First-principles data

crystal & symmetry & system & method & remark & result \\
\hline
surface reaction CH$_3$OH* → CH$_2$OH* + H* over Mo(110) in the presence of 2.3 adsorbed acac groups per nm² & - & 1.75 nm² cell, acac: acetylacetonate & rev-vdW-DF2 & this method missed its lab check on clean surfaces' barriers; the layer has a lower arrangement that the search missed; the barrier may be too high, as the path starts above the reactants' lowest state & activation barrier from the adsorbed reactant 1.12 eV; reverse activation barrier from the separately adsorbed products 1.24 eV \\
GaAs(110) fully terminated with OH on the top Ga atoms and H on the top As atoms, one per atom & - & recoil ejection of OH from the surface, surface-normal impulse toward the vacuum on all of OH, linked to the slab by 1 O–Ga bond, its O located 0.49 Å below the uppermost atom, 1.35 nm² cell at 0 K & r²SCAN molecular dynamics & not checked against measurements; the threshold for a recoil of one of its atoms alone could be quite different & threshold recoil energy 4.64 eV; ratio of the threshold recoil energy to the frozen-atom removal energy 1.10 \\
CO on the bare TaC(100) surface & - & adsorbed as the whole molecule, 0.78 per square nanometre & r²SCAN+rVV10 & this method missed its lab check & adsorption energy (negative if bound) -1.27 eV \\
cleavage of H from cyclo[CH$_2$CH$_2$CH$_2$CH$_2$CH]*, yielding cyclo[CH$_2$CH$_2$CH$_2$CHCH]* and H*, on the (101) facet of Al/Cu-terminated θ-CuAl$_2$ & - & - & harmonic transition-state theory on optB88-vdW//rev-vdW-DF2 & the same calculation in rev-vdW-DF2 missed its lab check on barriers & log10 of the forward rate constant in s⁻¹ (200 °C) 2.1; log10 of the forward rate constant in s⁻¹ (300 °C) 3.9; log10 of the forward rate constant in s⁻¹ (400 °C) 5.2; log10 of the backward rate constant in s⁻¹ (300 °C, per site at unit coverages) 6.9 \\
elementary step HCOOH* ⟶ HCOO* + H* on a Ru(0001) surface precovered with 4-isopropyltoluene at 0.6 nm⁻² & - & 1.59 nm² cell, cymene: p-cymene & harmonic transition-state theory on rev-vdW-DF2 & this method missed its lab check on clean surfaces' barriers; any barrier to entering the layer is left out & log10 of the reaction probability per collision from the gas (300 °C, if the layer doesn't block it) 0.0 \\
freestanding ZrO$_2$ membrane with (001) faces and 6 cation layers, derived from the antipolar orthorhombic Pbca polymorph & - & 10.1 × 5.3 × 5.1 Å cell setting, bare surfaces, 2 Zr replaced by Gd in the 2nd cation layer and 1 O removed from the slab per 53 Å² cell & PBEsol on r²SCAN+rVV10 geometries & the same calculation in r2SCAN+rVV10 missed its lab check; the doped film is only metastable with the dopants in the middle; includes a rearrangement of a face with the dopants in the middle & segregation energy from the film's middle (negative if favorable) -0.639 eV per Gd \\
the reaction Rh(MeCp)(chd)* → Rh(MeCp)* + chd* on Rh(211) precovered with 7.9 NH per nm² & - & 1.78 nm² cell, chd: 1,3-cyclohexadiene & optB88-vdW//rev-vdW-DF2 & the same calculation in rev-vdW-DF2 missed its lab check on clean surfaces' barriers; DFT didn't follow the whole path & activation barrier from the adsorbed reactant 1.59 eV; energy of the transition state relative to the gas-phase reactant 0.37 eV \\
all-amorphous HfO$_2$-on-In$_2$O$_3$ stack & - & O atom (bonded to 1 N at 1.22 Å and 1 In at 2.39 Å with an angle of 114°; bonded to the added N; 1.6 Å into the amorphous In2O3 from the interface) at an O vacancy with 2 N in place of 2 O beside it (charge +6; 0.7 Å into the amorphous In2O3 from the interface) in a stack & HSE06 ΔSCF & atoms' shifts narrowly missed their lab check; one small model of the interface; includes a wider rearrangement of the stack; an unsure alignment; atoms move off their sites; the defect has rebonded away from its first site & core-level O 1s binding-energy shift (relative to the mean line inside the amorphous In2O3 without the defect) 3.69 eV \\
C & No. 227 & Sc substitutional, total spin moment of 0 μB in the +1 charge state and 1 μB in the 0 charge state & HSE06 & the spin is unsure; may be a broken-symmetry spin state & transition level above valence band (+1/0) 0.79 eV; transition level below conduction band (+1/0) 4.50 eV \\
amorphous Ga-Zn oxide (Ga:Zn = 2:1) & - & O atom (bonded to 3 Ga; to 2 Ga and 1 Zn without the defect; 1.69 Å from the defect) at an O vacancy (charge +2; the missing O was bonded to 2 Ga and 1 Zn; nearest metals Ga at 1.9 Å, Ga at 2.0 Å, Zn at 2.0 Å, Zn at 3.2 Å and Ga at 3.3 Å) & LAK on r²SCAN geometries & such values missed their lab check; a learned potential made the glass; includes a lasting rearrangement of the glass & quadrupole coupling C_Q of ¹⁷O 4.27 MHz \\
amorphous Ga2O3 & - & Ga atom (bonded to 5 O; 3.83 Å from the defect) at an O vacancy (charge 0; the missing O was bonded to 3 Ga; nearest metals Ga at 1.4 Å, Ga at 1.8 Å, Ga at 2.2 Å, Ga at 2.8 Å and Ga at 3.0 Å) & HSE06 on r²SCAN geometries & such values missed their lab check; a learned potential made the glass; the sign means little, as η is near 1 & quadrupole coupling C_Q of ⁷¹Ga 23.1 MHz \\
Ni(CH3N(CH3)CH2CHN(CH3)CH3) adsorbed on Ni/Si-terminated NiSi(010) (axes b < a < c) & - & - & rev-vdW-DF2 & - & shortest bond from adsorbate N to surface Si 2.11 Å \\
otherwise unpassivated AlSb(110) surface & - & reaction C2H5* + H* → C2H6(g) (recombinative desorption) at two bonded surface atoms (Al-C2H5 and Sb-H), 1.61 nm² surface cell & r²SCAN+rVV10 & - & zero-point correction to the activation barrier -0.03 eV; zero-point correction to the reaction energy (to the separated products) 0.10 eV \\
vacant O site near the boundary between non-crystalline La$_2$O$_3$ and non-crystalline SiO$_2$ & - & at a depth of 4.0 Å in amorphous La$_2$O$_3$ from interface 2, 4-fold coordinated by La & HSE06 & one site in one model; a metastable level; the glass itself may hold the carrier; the defect moves or rebonds away from this site; not converged with the cell's size; a lower structure may be missing; this method missed its lab check & transition level above valence band of amorphous La2O3 (+2/+1) 4.71 eV; transition level below conduction band of amorphous La2O3 (+2/+1) 0.01 eV; transition level above valence band of amorphous SiO2 (+2/+1) 6.80 eV; transition level below conduction band of amorphous SiO2 (+2/+1) 0.67 eV \\
adsorbate-free InP(110) & - & reaction GaCl3(g) → GaCl2* + Cl* (dissociative adsorption; GaCl2 goes to the P atom and Cl to the In atom) at two top atoms that face each other across a trough (bare In and bare P), 1.47 nm² surface cell & RPBE//r²SCAN+rVV10 & not checked against measurements & adsorption energy before reaction (negative if bound) -1.28 eV; reaction energy (from the separated reactants to the product, at the best site found) 0.16 eV \\
gas–solid reaction 1 TiF$_4$(g) + 16/3 SiH$_4$(g) → 1 TiSi$_2$(s) + 1/3 SiHF$_3$(g) + 3 SiH$_3$F(g) + 6 H$_2$(g) & - & - & ωB97M(2) with measured sublimation enthalpies and rev-vdW-DF2's formation energy of the solid & the same calculation in ωB97M-V missed its lab check & reaction enthalpy at 298 K -1.66 eV \\
α-Al2O3 & R-3c & C on O's site next to interstitial Cu, in its lowest form at each charge & r2SCAN & the spin is unsure; not checked against measurements & transition level above valence band (+1/0) 2.91 eV; pressure coefficient of the transition level's height above the valence band (+1/0) 5 meV/GPa; pressure coefficient of the transition level's depth below the conduction band (+1/0) 45 meV/GPa \\
β-Si3N4 & P63/m & Al on Si's site next to Si on N's site, on the N site with 3 Si neighbours at a mean 1.73 Å, net spin 1 μB at charge +3 and 0 μB at charge +2, in a metastable form at charge +2 & r2SCAN & one charge is never the lowest (negative U) & mass-weighted displacement ΔQ between the charge states (+3/+2) 1.92 amu^½ Å; largest displacement of an atom between the charge states (+3/+2) 0.26 Å \\
acidic Si–O hydrolysis (cluster: Si(OH)$_3$-OSiH$_3$, model for: SiO$_2$, etchant: aq. H$_3$O⁺) & - & 6 additional explicit H₂O, etchant at 1 mol L⁻¹, associative reaction path & r²SCAN-D4/SMD//B3LYP-D4 & this method missed its lab check; probably too high, as the hydronium must stay beside the bond & Gibbs energy of the reactant complex relative to the separated reactants (25 °C) 11.9 kJ/mol; Gibbs energy of the first transition state relative to the separated reactants (Si-O forms, 25 °C) 56.8 kJ/mol; Gibbs energy of the intermediate relative to the separated reactants (adduct, 25 °C) 50.8 kJ/mol; Gibbs energy of the second transition state relative to the separated reactants (Si-O breaks and 2 H transfers, 25 °C) 65.3 kJ/mol; Gibbs energy of the product complex relative to the separated reactants (25 °C) 28.9 kJ/mol \\
scandium-doped Hf$_{0.5}$Zr$_{0.5}$O$_2$, monoclinic P21/c polymorph, 12.5% cation-site substitution, 3.12% of O sites vacant as compensation & - & Hf$_{14}$Zr$_{14}$Sc$_4$O$_{62}$ SQS supercell, one configuration, matched to the polar phase's (001) plane at -2% biaxial strain, own lowest-energy orientation & PBEsol & not checked against measurements; the polar phase is strongly distorted & energy relative to the polar Pca21 film -26.6 meV per formula unit \\
GaInZnO$_4$ & No. 160 & Al interstitial, ordered cell, defect charge +3 & HSE06 (partly with r²SCAN force constants) + T-matrix & not checked against measurements; the defect's scattering is probably a little low; a charged defect's resonance can depend on the cell's size; the real, disordered material conducts heat much less well & lowest resonant phonon-scattering frequency (sharp or broad, from the scattering phase shifts) 1.6 THz \\
perovskite SrHfO3 with 2 Gd for Sr and 1 Sr vacancy in 8 formula units & - & lowest arrangement found, stress-free, space group Pm & r²SCAN+rVV10 & not checked against measurements & mean bond length of Sr 2.628 Å; shortest bond of Sr 2.433 Å; effective coordination number of Sr 7.6; largest displacement of Sr from its ideal site 0.26 Å; mean bond length of Gd 2.459 Å; shortest bond of Gd 2.318 Å \\
otherwise H-covered Si(110) & - & band of the rock of AsH2 bonded to Ge (mixed with the wag of AsH2 bonded to Ge; one mode per cell) at the reacting site after the step AsH3(g) → AsH2* + H* (at two bonded surface atoms (bare Ge and bare Ge)), 1.3 nm² cell & r²SCAN+rVV10 & the product may have lower forms & share of the named motion in the band 66 % \\
gaseous Ru(Me-amd)2(CO) & - & name: carbonylbis(N,N'-dimethylacetamidinato)ruthenium & binary-encounter-Bethe (BEB) theory on G0W0 levels//ωB97X-D3(BJ) & not checked against measurements & electron-impact ionization rate coefficient (Maxwellian electrons, kT = 2 eV) 2.6e-15 m³/s; electron-impact ionization rate coefficient (Maxwellian electrons, kT = 3 eV) 1.4e-14 m³/s; electron-impact ionization rate coefficient (Maxwellian electrons, kT = 5 eV) 7.2e-14 m³/s; electron-impact ionization rate coefficient (Maxwellian electrons, kT = 10 eV) 3.3e-13 m³/s \\
the aqueous cleavage of the Ti-O bond of TiF3-OSi(OH)3 (a cluster model of a silicate of Ti) by HF with H3O⁺ & - & 3 further explicit waters, etchant at 1 mol/L, its parts already together, a path on which the metal first binds the new group & PBE0-D3(BJ)/SMD//B3LYP-D4 & this method missed its lab check; includes the metal's uptake of water; the metal may hold too few waters; forms with a further bridge, which can be much lower, were left out & Gibbs energy of the reactant complex relative to the separated reactants (25 °C) -1.9 kJ/mol; Gibbs energy of the first transition state relative to the separated reactants (Ti-F forms and H transfer, 25 °C) 16.4 kJ/mol; Gibbs energy of the first intermediate relative to the separated reactants (with the bond whole and a new group other than water on the metal, 25 °C) -19.0 kJ/mol; Gibbs energy of the second transition state relative to the separated reactants (H transfer, 25 °C) -12.9 kJ/mol; Gibbs energy of the second intermediate relative to the separated reactants (with the bond whole and a new group other than water on the metal, 25 °C) -19.0 kJ/mol; Gibbs energy of the third transition state relative to the separated reactants (Ti-O breaks, 25 °C) 8.9 kJ/mol \\
RuSi & Pm-3m & Na on Ru's site & r2SCAN & - & Bader charge of Na 0.74 e; magnetic moment of Na 0 μB; relaxation volume 5.2 Å³; shortest Na-Si distance 2.59 Å; shortest Na-Ru distance 2.92 Å \\
SH/H-terminated Ge(100)-(2×1) (one of each per dimer, all SH on the same side of the dimer row) & - & band of the antisymmetric Hf-Cl stretch of Cl bonded to Hf (one mode per cell) at the reacting site after the step S-H* + HfCl4 → S-HfCl3* + HCl, cell area 1.3 nm² & PBEsol & not checked against measurements; the product may have lower forms & infrared intensity (per cell, field normal to the surface) 1.9 km/mol \\
vapor-phase abstraction reaction of Hf(CH$_3$O)$_4$ with oxygen atoms producing Hf(CH$_3$O)$_3$(HCHO) and OH & - & - & PBE0-D3(BJ)//ωB97X-D3(BJ) & the same calculation in ωB97M-V missed its lab check on activation energies & activation enthalpy at 298 K (from separated reactants, triplet path) -28.2 kJ/mol \\
otherwise unpassivated GaN(10$\bar{1}$0) surface & - & reaction GaCl3(g) + NH2* → NH(GaCl2)* + HCl(g) (exchange with a surface group; the two bonds swap partners) at a surface Ga atom, H* on an N next to the site, 1.32 nm² cell & RPBE//r²SCAN+rVV10 & not checked against measurements; other bonds change too; the saddle covers only part of the step & overall barrier (largest rise from any state to a later one, desorption included) 2.53 eV \\
zircon-type HfSiO$_4$ & - & P–B defect pair (P$_\text{Si}$–B$_\text{Si}$), charge +1, spin 1/2, about Cs symmetry, nucleus: Hf with 8 O at 2.06 to 2.32 Å, 2.32 Å from the atom with the most spin & HSE06 & the isotropic part lacks core polarization & principal ¹⁷⁷Hf hyperfine value (smallest in size) -10.0 MHz; principal ¹⁷⁷Hf hyperfine value (middle in size) -10.0 MHz; principal ¹⁷⁷Hf hyperfine value (largest in size) -12.1 MHz \\
vapor-phase conversion of Sn(CH$_3$)Cl$_3$ and Al(CH$_3$)$_3$ into Sn(CH$_3$)$_2$Cl$_2$ and Al(CH$_3$)$_2$Cl by exchange of ligands & - & - & transition-state theory with Eckart tunneling on r²SCAN-D4//ωB97X-D3(BJ) & not checked against measurements; overstated, as the saddle lies below the reactants & log10 of the rate constant in cm³ molecule⁻¹ s⁻¹ (100 °C, high-pressure limit) -15.4; log10 of the rate constant in cm³ molecule⁻¹ s⁻¹ (200 °C, high-pressure limit) -15.4; log10 of the rate constant in cm³ molecule⁻¹ s⁻¹ (300 °C, high-pressure limit) -15.4; log10 of the rate constant in cm³ molecule⁻¹ s⁻¹ (400 °C, high-pressure limit) -15.3 \\
a-Ga-Zn-O (Ga:Zn = 1:2) containing an H_i defect & - & 156-atom cell, configuration 5 & HISS + transition-state theory with r²SCAN prefactors & a learned potential made the glass; the activation energy is too high, to judge by measurements & log10 of the defect's diffusivity in cm²/s (charge +1, at 100 °C) -19.5; log10 of the defect's diffusivity in cm²/s (charge +1, at 200 °C) -15.9; log10 of the defect's diffusivity in cm²/s (charge +1, at 300 °C) -13.5; log10 of the defect's diffusivity in cm²/s (charge +1, at 400 °C) -11.9 \\